DFT results

formula	symmetry	functional	magnetic moment [μB per atom]
Gd2O5Zr	No. 63	r²SCAN	0.00
AlO3W	No. 161	r2SCAN+U	0.00